First-principles data

diffusion of the pair of substitutional C and a vacancy on N sites along the (11-21) twin boundary in WC-type TaN by RPBE (remark: not checked against measurements) -> migration barrier (along [1-100]) 3.28 eV, migration barrier (along [11-2-6]) 4.06 eV, migration barrier in the easiest direction minus the bulk's -0.70 eV, migration barrier in the easiest direction minus the bulk's, plus the segregation energy -2.01 eV
H–Si(100)(2×1) with one Si–H bond per dimer atom, band of the Si-H stretch of SiH bonded to three Si (4 modes per cell) at the reacting site after the step Si-H* + MoOCl4 → Si-MoOCl3* + HCl, cell covering 1.2 square nanometres by r2SCAN+rVV10 (remark: the product may have lower forms) -> mean length of the stretching bonds 1.488 Å, Cartesian force constant between the bond's two atoms (along the bond) 16.5 eV/Å²
amorphous In-Zn oxide (In:Zn = 2:1), O atom (bonded to 3 In; 3.68 Å from the defect) at interstitial H (charge +1; as a hydroxyl; nearest metals Zn at 2.3 Å, In at 2.6 Å, In at 2.7 Å, In at 2.8 Å and In at 3.0 Å) by HSE06 on r2SCAN geometries (remark: such values missed their lab check; a learned potential made the glass) -> quadrupole coupling C_Q of ¹⁷O 3.75 MHz
amorphous Ga-Zn oxide (Ga:Zn = 1:1), O atom (neighbours Ga at 1.85 Å (which has 4 O), Zn at 1.98 Å (4 O), Zn at 2.00 Å (3 O), Zn at 2.27 Å (5 O); 5.92 Å from the defect) at an O vacancy holding one H (charge 0; as H on metal; the missing O was bonded to 2 Ga and 1 Zn; nearest metals Ga at 1.9 Å, Ga at 2.0 Å, Zn at 3.4 Å, Ga at 3.7 Å and Ga at 3.7 Å) by HSE06 on r2SCAN geometries (remark: not checked against measurements; a learned potential made the glass; this form is never the stable one in HSE06) -> isotropic ¹⁷O hyperfine coupling -52.0 MHz, principal ¹⁷O hyperfine value (smallest in size) -44.0 MHz, principal ¹⁷O hyperfine value (middle in size) -44.0 MHz, principal ¹⁷O hyperfine value (largest in size) -67.9 MHz
gaseous W(CO)5(PMe3), name: pentacarbonyl(trimethylphosphine)tungsten by binary-encounter-Bethe (BEB) theory on G0W0 levels//ωB97X-D3(BJ) (remark: not checked against measurements) -> electron-impact ionization rate coefficient (Maxwellian electrons, kT = 2 eV) 1.8e-15 m³/s, electron-impact ionization rate coefficient (Maxwellian electrons, kT = 3 eV) 1e-14 m³/s, electron-impact ionization rate coefficient (Maxwellian electrons, kT = 5 eV) 5.2e-14 m³/s, electron-impact ionization rate coefficient (Maxwellian electrons, kT = 10 eV) 2.4e-13 m³/s
amorphous multicomponent oxide with In, Ga and Zn cations in a mole ratio of 1:3:6, O atom (bonded to 1 In and 3 Zn; 3.34 Å from the defect) at an O vacancy (charge 0; the missing O was bonded to 1 Ga and 3 Zn; nearest metals Ga at 1.4 Å, Zn at 1.7 Å, Zn at 1.8 Å, Zn at 2.5 Å and Zn at 3.5 Å) by r2SCAN (remark: such values missed their lab check; a learned potential made the glass) -> quadrupole coupling C_Q of ¹⁷O 1.13 MHz, field-gradient asymmetry η 0.28
clean Ta(110), ordered monolayer of the carboxylic acid C12H22O2 (R-COOH → RCOO* + ½ H2, R = undec-10-enyl), surface density 5.21 molecules per nm², 2 in each cell by optB88-vdW on rev-vdW-DF2 geometries (remark: not checked against measurements; a carboxylate has bent over, and binds through its carbon too) -> reaction energy per molecule (from the uncoated surface and the gas, negative if favourable) -4.30 eV
the reaction CHCHNH2* → CHCHNH* + H* on Al-terminated NiAl(100) by rev-vdW-DF2 -> N-H distance in the transition state (breaking bond) 1.24 Å, magnitude of the transition state's imaginary frequency (rigid slab) 965 cm-1, net Bader charge on the adsorbate in the transition state -1.54 e, zero-point correction to the forward barrier -0.17 eV
vacancy-compensated Y-doped zinc-blende ZnO (Y on 4.17% and vacancies on 2.08% of cation sites), fully relaxed, single Zn₄₅Y₂O₄₈ SQS by r2SCAN (remark: not checked against measurements) -> lattice constant a 4.564 Å
ZrSi₂ [#63], freestanding 1.91-nm-thick (110)-oriented thin film, 32 atomic planes thick, silicon outermost on each side, initially 0.37 Å from the silicon plane beneath, conduction along [001] at 300 K by PBEsol + non-self-consistent spin-orbit coupling on rescaled r2SCAN geometries (remark: not checked against measurements) -> ballistic conductance per width (Fermi level shifted by -0.2 eV) 5.18 G₀/nm, ballistic conductance per width (Fermi level shifted by -0.1 eV) 5.49 G₀/nm, ballistic conductance per width (Fermi level shifted by +0.1 eV) 5.73 G₀/nm, ballistic conductance per width (Fermi level shifted by +0.2 eV) 6.05 G₀/nm
SiBr₃I(ads) → SiBr₂I(ads) + Br(ads) on Si-terminated Mo₅Si₃(110) by rev-vdW-DF2 (remark: DFT didn't follow the whole path) -> Si-Br distance in the transition state (breaking bond) 2.29 Å, magnitude of the transition state's imaginary frequency (rigid slab) 29 cm-1, net Bader charge on the adsorbate in the transition state -0.29 e, zero-point correction to the forward barrier -0.01 eV
bare TiO₂ anatase (101) surface, F atom (in ClF2; bonded to Cl; F-Cl 1.64 Å) of reacted ClF3 (split into ClF2 (on O) and F (on Ti)), θ = 0.86 nm⁻² by PBEsol ΔSCF on r2SCAN+rVV10 geometries (remark: not checked against measurements; other products may be lower; less sure, as electrons probably drifted into a level that the hole pulls down) -> core-level F 1s binding-energy shift (relative to F bonded to Cl in gaseous ClF3, a mean over 3 such atoms) -1.29 eV